Calculated properties

Task: estimate the DFT-PBEsol result for the (110) facet of Mg-Nb-Ir compound MgNb₂Ir₃ (space group P4/mmm) (8.3 Å slab).
Answer: work function 4.54 eV

Task: estimate the DD-RSH-CAM result for the neutral fluorine self-interstitial (Fᵢ) in Na₃GaF₆ (sodium gallium fluoride) (space group R3̄) (30-atom supercell) (remark: doubtful).
Answer: calculated widest gap near the Fermi level 9.899 eV

Task: estimate the vdW-DF3-opt2 result for the Ta-Nb compound Ta₂Nb₅ (space group R3̄m).
Answer: density of states within about 0.2 eV of the Fermi level 1.436 states/eV per atom

Task: estimate the N12 result for the Mg-Rh-Bi compound Mg₅Rh₆Bi (space group Cmmm) (remark: doubtful: it includes the strain energy of another functional's geometry).
Answer: formation energy -0.45 eV/atom

Q: What does DFT-HSE06 give for oxygen-site nitrogen (NO) (next to 1 Al and 1 Mo) in Sr₃Al₂MoO₉ (strontium aluminum molybdenum oxide) (space group P3̄m1) (3.7% N doping)?
A: The calculated widest gap near the Fermi level is 2.429 eV, the calculated gap between filled and empty levels is 0.000 eV, the net spin moment of the cell is 1 μB and the largest spin moment on one atom is 0.125 μB.

Task: estimate the r2SCAN+rVV10 result for the Ca-Ag-Ga compound CaAg₆Ga₄ (space group P6̄m2).
Answer: density of states within about 0.4 eV of the Fermi level 0.343 states/eV per atom

Q: What does HISS give for ZrPd6Au2 (space group C2/m)?
A: The calculated band gap is 0.00 eV.

Task: estimate the DFT-HSE06 result for the (100) surface of BaSe2S (space group P-421m) (3.5 Å film).
Answer: calculated band gap 1.70 eV

Q: What does PET-OMat-S+D3(BJ) (machine-learned potential) give for magnesium-site sodium (NaMg) in Mg₆TiO₈ (magnesium titanium oxide) (space group Fm3̄m) (on 1 of 24 sublattice sites)?
A: The substitution energy is 2.90 eV.

Task: estimate the HSE12s result for the (001) facet of Au-Zn-Al compound Au₅Zn₂Al₂ (space group C2/m) (15.5 Å slab) (remark: doubtful: it includes the strain energy of another functional's geometry).
Answer: surface energy 0.70 J/m2

Q: What does HSE06+D3(BJ) give for tellurium-site antimony (SbTe) (site 2 of 2) in Pt₃SSe₃Te₂ (space group Cm) (on 1 of 12 sublattice sites)?
A: The density of states within about 0.4 eV of the Fermi level is 0.143 states/eV per atom.

Q: What does DFT (LDA) give for famatinite Cu3SbS4 (space group I-42m)?
A: The density of states within about 0.4 eV of the Fermi level is 0.290 states/eV per atom.

Q: What does DFT-r2SCAN give for Pd6CuGa5 (space group P2/m)?
A: The lattice constant a is 4.120 Å, the lattice constant b is 6.674 Å, the lattice constant c is 6.561 Å, the density is 10.17 g/cm³, the mean distance to the nearest neighbour is 2.596 Å and the β of the conventional cell is 108.0 °.

Q: What does HSEsol give for ordered In₂S₁.₅Se₁.₅(100) surface (space group C2) (19.6 Å slab) (remark: doubtful: it includes the strain energy of another functional's geometry)?
A: The surface energy is 0.38 J/m2.

Q: What does DFT-r2SCAN give for a neutral aluminum-on-lanthanum antisite (AlLa) in ordered LaPd₂In₀.₅Al₁.₅ (space group C222) (30-atom supercell)?
A: The mean outward shift of the defect site's first shell of neighbours is -0.079 Å and the largest shift of a host atom is 1.185 Å.

Q: What does DFT-HSE06 give for Sc₂SbTe(112̄0) surface (space group R3̄m) (4.1 Å slab)?
A: The density of states within about 0.2 eV of the Fermi level is 0.646 states/eV per atom.

Task: estimate the BLYP result for a neutral calcium vacancy defect (VCa) in CaGeO₃ (space group R3̄) (40-atom supercell).
Answer: net spin moment of the cell 2 μB and largest spin moment on one atom 0.355 μB

Task: estimate the r2SCAN+D3(BJ) result for a neutral N interstitial in VNCl4 (space group P-1) (36-atom cell).
Answer: calculated widest gap near the Fermi level 0.628 eV and calculated gap between filled and empty levels 0.628 eV

Task: estimate the DFT-HSE06 result for the (110) facet of NaAgC₂ (sodium silver carbide) (space group P4/mmm) (10.5 Å slab).
Answer: ionization energy 6.07 eV

Q: What does DFT-PBEsol give for the neutral oxygen interstitial (Oᵢ) in CsKS (cesium potassium sulfide) (space group P4/nmm) (24-atom supercell)?
A: The calculated widest gap near the Fermi level is 2.284 eV and the calculated gap between filled and empty levels is 2.284 eV.

Q: What does DFT-r2SCAN give for Zr substituting for Sc in Sc6Si2C (space group Fm-3m) (1 in 24)?
A: The density of states within about 0.4 eV of the Fermi level is 0.865 states/eV per atom.

Task: estimate the DFT-r2SCAN result for zinc-site gallium (GaZn) (next to 6 La and 3 Mg) in Mg-La-Zn compound MgLaZn (space group P31m) (on 1 of 9 sublattice sites).
Answer: substitution energy -0.81 eV

Q: What does DFT-HSE06 give for silicon-site gallium (GaSi) in SiBi₃S₆ (space group Cmc2₁) (on 1 of 4 sublattice sites)?
A: The substitution energy is -0.88 eV.

Task: estimate the DFT-HSE06 result for ordered W₀.₂₅Mo₀.₇₅S₁.₅Te₀.₅ (space group P6̄m2).
Answer: calculated gap between filled and empty levels 0.062 eV